Calculated properties

Within r2SCAN+rVV10, a freestanding Hf$_{0.5}$Zr$_{0.5}$O$_2$ membrane with (011) faces and 8 cation layers, derived from the polar oIII polymorph (Pca2_1) (c as the polar axis, Hf and Zr alternating plane by plane, 37 Å² slab cell with 2 × (F replacing O on its negative face plus F⁻ added on its positive face)) (remark: not checked against measurements; includes the effect of the field from its faces' net charge; it may have no barrier to the lower form; only metastable) is found to have an excess stress per surface in the direction of the 5.25 Å cell edge (positive values tensile) of -1.84 N/m, a half the slab's total excess 2D stress perpendicular to the 5.25 Å lattice vector (tensile positive) of 3.52 N/m and a magnitude of the excess shear stress per face along the 5.25 Å cell edge of 0.12 N/m.